Relaxed structures from a DFT study of W substituting for Al at the Σ5 (210)[001] symmetric tilt grain boundary in CsCl-type RuAl

They can include metastable forms and reference structures, such as a clean host or a free molecule. Learned potentials proposed many of the starting structures, and made any amorphous part.

A bicrystal and its third vector (Al101Ru102W), relaxed in r2SCAN:
204
Lattice="8.9491 0 0 0 13.3405 0.0083 0 0.0144 23.128" pbc="T T T"
Al 1.492 8.792 0.24
Al 4.474 8.792 0.239
Al 7.459 8.792 0.239
Ru 0 10.864 0.194
Ru 2.983 10.864 0.194
Ru 5.966 10.867 0.196
Al 1.492 2.015 0.327
Al 4.475 2.015 0.328
Al 7.458 2.015 0.328
Ru 0.001 4.007 0.522
Ru 2.982 4.007 0.522
Ru 5.966 4.007 0.522
Al 1.492 5.804 1.626
Al 4.475 5.802 1.626
Al 7.458 5.802 1.626
Al 1.492 12.46 1.628
Al 4.47 12.463 1.623
Al 7.463 12.463 1.623
Ru 0.001 7.884 1.984
Ru 2.982 7.884 1.984
Ru 5.966 7.881 1.978
Ru 0.001 1.169 2.055
Ru 2.983 1.169 2.055
Ru 5.966 1.168 2.054
Al 1.492 3.222 2.714
Al 4.475 3.22 2.716
Al 7.458 3.22 2.716
Al 1.492 9.86 2.743
Al 4.475 9.86 2.738
Al 7.458 9.86 2.738
Ru 5.966 11.801 3.445
Ru 0 5.167 3.465
Ru 2.984 5.167 3.465
Ru 5.966 5.165 3.462
Ru 0 11.798 3.455
Ru 2.984 11.799 3.456
Al 1.492 0.485 4.103
Al 4.476 0.487 4.102
Al 7.457 0.487 4.102
Al 1.492 7.203 4.055
Al 4.473 7.202 4.055
Al 7.46 7.202 4.055
Ru 0.002 2.485 4.706
Ru 2.982 2.485 4.706
Ru 5.966 2.486 4.708
Ru 0 9.17 4.732
Ru 2.984 9.17 4.732
Ru 5.966 9.162 4.719
Al 1.492 4.458 5.45
Al 4.474 4.456 5.446
Al 7.459 4.456 5.446
Al 1.492 11.114 5.508
Al 4.497 11.121 5.492
Al 7.435 11.12 5.491
Ru 5.966 6.505 6.048
Ru 0.001 6.511 6.06
Ru 2.982 6.512 6.06
Ru 0 13.122 6.089
Ru 2.984 13.122 6.089
Ru 5.966 13.137 6.088
Al 1.492 1.812 6.703
Al 4.467 1.811 6.7
Al 7.466 1.811 6.7
Al 1.491 8.5 6.707
Al 4.479 8.499 6.699
Al 7.454 8.498 6.698
Ru 0.001 3.791 7.441
Ru 2.981 3.79 7.44
Ru 5.966 3.781 7.434
Ru 2.987 10.411 7.546
Ru 8.945 10.411 7.546
Ru 5.966 10.397 7.559
Al 1.492 5.805 7.966
Al 4.491 5.787 7.958
Al 7.442 5.788 7.958
Al 4.476 12.484 8.05
Al 7.456 12.485 8.05
Al 1.492 12.476 8.058
Ru 0.001 1.16 8.741
Ru 2.983 1.161 8.741
Ru 5.966 1.178 8.729
Ru 3.008 7.77 8.793
Ru 5.966 7.786 8.802
Ru 8.925 7.77 8.793
Al 1.491 3.091 9.467
Al 4.467 3.097 9.465
Al 7.467 3.096 9.466
W 1.491 9.666 9.598
Al 4.475 9.715 9.705
Al 7.457 9.715 9.705
Ru 0.007 5.205 9.955
Ru 2.977 5.205 9.955
Ru 5.967 5.183 9.953
Ru -0.001 11.841 10.073
Ru 2.984 11.841 10.073
Ru 5.967 11.853 10.055
Al 1.492 0.56 10.609
Al 4.492 0.578 10.608
Al 7.441 0.578 10.608
Ru 1.491 7.219 10.796
Ru 4.489 7.159 10.787
Ru 7.442 7.16 10.787
Ru 0 2.486 11.762
Ru 2.983 2.487 11.762
Ru 5.966 2.502 11.766
Al 1.492 4.558 11.803
Al 4.468 4.565 11.802
Al 7.465 4.565 11.803
Al 1.492 11.353 11.908
Al 4.494 11.358 11.905
Al 7.439 11.358 11.905
Ru 0 9.38 12.076
Ru 2.983 9.38 12.075
Ru 5.966 9.365 12.111
Al 1.491 0.907 13.204
Al 4.476 0.911 13.204
Al 7.455 0.911 13.204
Al 1.492 7.569 13.195
Al 4.465 7.566 13.185
Al 7.468 7.566 13.185
Ru 0.004 5.48 13.545
Ru 2.98 5.48 13.544
Ru 5.967 5.487 13.534
Ru 2.987 12.203 13.623
Ru 5.966 12.204 13.64
Ru 8.945 12.202 13.623
Al 1.492 3.506 14.308
Al 4.478 3.51 14.304
Al 7.455 3.51 14.305
Al 1.492 10.144 14.286
Al 4.473 10.146 14.292
Al 7.46 10.147 14.292
Ru -0.001 1.571 15.035
Ru 2.983 1.572 15.034
Ru 5.966 1.573 15.035
Ru 0.001 8.197 15.034
Ru 2.984 8.197 15.033
Ru 5.966 8.199 15.028
Al 1.492 6.164 15.623
Al 4.478 6.165 15.617
Al 7.455 6.165 15.617
Al 1.492 12.875 15.666
Al 4.473 12.877 15.672
Al 7.46 12.877 15.672
Ru 0 4.201 16.292
Ru 2.985 4.201 16.292
Ru 5.967 4.201 16.292
Ru 0.001 10.88 16.278
Ru 2.983 10.88 16.278
Ru 5.966 10.88 16.28
Al 1.492 8.906 17.017
Al 4.477 8.906 17.016
Al 7.456 8.907 17.016
Al 1.492 2.261 17.092
Al 4.474 2.259 17.093
Al 7.458 2.259 17.093
Ru 0.001 0.236 17.65
Ru 2.982 0.236 17.65
Ru 5.966 0.235 17.65
Ru 2.986 6.858 17.621
Ru 5.967 6.858 17.62
Ru 8.948 6.858 17.621
Al 1.492 4.871 18.274
Al 4.476 4.87 18.276
Al 7.458 4.87 18.276
Al 1.492 11.547 18.27
Al 4.474 11.546 18.271
Al 7.459 11.546 18.271
Ru 0.002 9.565 19.008
Ru 2.983 9.565 19.008
Ru 5.967 9.565 19.01
Ru 0.001 2.967 19.125
Ru 2.983 2.966 19.125
Ru 5.967 2.966 19.124
Al 1.492 7.538 19.535
Al 4.476 7.539 19.537
Al 7.457 7.539 19.537
Al 1.492 0.884 19.611
Al 4.474 0.884 19.61
Al 7.459 0.884 19.61
Ru 0.001 12.199 20.295
Ru 2.983 12.199 20.295
Ru 5.967 12.2 20.293
Ru 0.001 5.577 20.38
Ru 2.983 5.577 20.38
Ru 5.966 5.577 20.382
Al 1.492 10.287 21.033
Al 4.476 10.286 21.031
Al 7.456 10.286 21.031
Al 1.492 3.654 21.26
Al 4.475 3.654 21.26
Al 7.458 3.654 21.26
Ru 0.001 8.19 21.514
Ru 2.982 8.19 21.514
Ru 5.966 8.187 21.517
Ru 0 1.523 21.622
Ru 2.983 1.523 21.622
Ru 5.966 1.524 21.621
Al 1.492 12.816 22.162
Al 4.476 12.816 22.159
Al 7.457 12.816 22.159
Ru 1.492 6.221 22.357
Ru 4.473 6.222 22.358
Ru 7.46 6.222 22.358
